Computed values

At the RPBE level, a single Ir adatom at a triangular-microfacet step edge (B step) on the (111) face of Rh (remark: the same calculation in r2SCAN+rVV10 missed its lab check on barriers; the adatom is metastable, as it's lower once it enters or rearranges the surface) shows a diffusion barrier for hops on the terrace above the step of 0.247 eV, an energy barrier for hops parallel to the step, at its lower edge of 0.736 eV, a step-edge crossing barrier for a downward hop, referenced to the adatom at the upper edge of 0.453 eV, a saddle-point energy for hopping down the step relative to the terrace-diffusion saddle point of 0.233 eV, a step-edge exchange barrier for downward transport, referenced to the adatom at the upper edge of 0.106 eV and an additional step-edge barrier for exchange descent, taken as descent saddle energy minus terrace saddle energy of -0.114 eV.
According to r2SCAN+rVV10, a lone iridium adatom at an A step on Ir(111) whose edge has bismuth in every second site (remark: this method missed its lab check on barriers; the adatom is metastable, as it's lower once it enters or rearranges the surface; it may sink or react before it hops; the added element's arrangement is assumed) has a diffusion barrier for hops on the terrace above the step of 0.340 eV and an energy barrier for hops parallel to the step, at its lower edge of 0.820 eV.
According to RPBE, a single Al adatom at a square-microfacet (A-type) step on the Cu(111) surface (remark: the same calculation in r2SCAN+rVV10 missed its lab check on barriers) has a diffusion barrier for hops on the terrace above the step of 0.037 eV, an energy barrier for hops parallel to the step, at its lower edge of 0.314 eV, a step-edge crossing barrier for a downward hop, referenced to the adatom at the upper edge of 0.401 eV, a saddle-point energy for hopping down the step relative to the terrace-diffusion saddle point of 0.347 eV, a step-edge exchange barrier for downward transport, referenced to the adatom at the upper edge of 0.093 eV and an additional step-edge barrier for exchange descent, taken as descent saddle energy minus terrace saddle energy of 0.039 eV.
At the RPBE level, a lone aluminum adatom at a B step on Al(111) whose edge has indium in every second site (remark: the same calculation in r2SCAN+rVV10 missed its lab check on barriers; the adatom is metastable, as it's lower once it enters or rearranges the surface; the added element's arrangement is assumed) shows a diffusion barrier for hops on the terrace above the step of 0.069 eV, an energy barrier for hops parallel to the step, at its lower edge of 0.236 eV, a step-edge crossing barrier for a downward hop, referenced to the adatom at the upper edge of 0.476 eV, a saddle-point energy for hopping down the step relative to the terrace-diffusion saddle point of 0.407 eV, a step-edge exchange barrier for downward transport, referenced to the adatom at the upper edge of 0.112 eV and an additional step-edge barrier for exchange descent, taken as descent saddle energy minus terrace saddle energy of 0.043 eV.
According to r2SCAN+rVV10, a Ru(0001) B step with a triangular microfacet, Si at every third edge position and a single Ru adatom at it (remark: this method missed its lab check on barriers; functionals disagree on its spin; the slab's magnetism may be an artefact; the added element's arrangement is assumed) has a diffusion barrier for hops on the terrace above the step of 0.641 eV, an energy barrier for hops parallel to the step, at its lower edge of 0.705 eV, a step-edge crossing barrier for a downward hop, referenced to the adatom at the upper edge of 0.773 eV, a saddle-point energy for hopping down the step relative to the terrace-diffusion saddle point of 0.300 eV, a step-edge exchange barrier for downward transport, referenced to the adatom at the upper edge of 0.219 eV and an additional step-edge barrier for exchange descent, taken as descent saddle energy minus terrace saddle energy of -0.255 eV.
According to r2SCAN+rVV10, an Ir monomer at a close-packed step on Mo(110) (remark: this method missed its lab check on barriers; the slab's magnetism may be an artefact) has a diffusion barrier for hops on the terrace above the step of 0.865 eV, an energy barrier for hops parallel to the step, at its lower edge of 0.688 eV, a step-edge crossing barrier for a downward hop, referenced to the adatom at the upper edge of 1.202 eV, a saddle-point energy for hopping down the step relative to the terrace-diffusion saddle point of 0.640 eV, a step-edge exchange barrier for downward transport, referenced to the adatom at the upper edge of 0.907 eV and an additional step-edge barrier for exchange descent, taken as descent saddle energy minus terrace saddle energy of 0.344 eV.
At the PBEsol level, a Cu monomer at a close-packed step on Ag(100) (remark: the same calculation in r2SCAN+rVV10 missed its lab check on barriers) shows a diffusion barrier for hops on the terrace above the step of 0.699 eV, an energy barrier for hops parallel to the step, at its lower edge of 0.459 eV, a step-edge crossing barrier for a downward hop, referenced to the adatom at the upper edge of 0.878 eV, a saddle-point energy for hopping down the step relative to the terrace-diffusion saddle point of 0.218 eV, a step-edge exchange barrier for downward transport, referenced to the adatom at the upper edge of 0.407 eV and an additional step-edge barrier for exchange descent, taken as descent saddle energy minus terrace saddle energy of -0.253 eV.
According to r2SCAN+rVV10, a single Cu adatom at a B step (with a triangular microfacet) of fcc Co(111) (remark: this method missed its lab check on barriers) has a diffusion barrier for hops on the terrace above the step of 0.061 eV, an energy barrier for hops parallel to the step, at its lower edge of 0.260 eV, a step-edge crossing barrier for a downward hop, referenced to the adatom at the upper edge of 0.517 eV, a saddle-point energy for hopping down the step relative to the terrace-diffusion saddle point of 0.499 eV, a step-edge exchange barrier for downward transport, referenced to the adatom at the upper edge of 0.210 eV and an additional step-edge barrier for exchange descent, taken as descent saddle energy minus terrace saddle energy of 0.192 eV.
At the r2SCAN+rVV10 level, a single Cu adatom at a triangular-microfacet step edge (B step) on the (111) face of Au (remark: this method missed its lab check on barriers) shows a diffusion barrier for hops on the terrace above the step of 0.105 eV, an energy barrier for hops parallel to the step, at its lower edge of 0.255 eV, a step-edge crossing barrier for a downward hop, referenced to the adatom at the upper edge of 0.429 eV, a saddle-point energy for hopping down the step relative to the terrace-diffusion saddle point of 0.260 eV, a step-edge exchange barrier for downward transport, referenced to the adatom at the upper edge of 0.187 eV and an additional step-edge barrier for exchange descent, taken as descent saddle energy minus terrace saddle energy of 0.018 eV.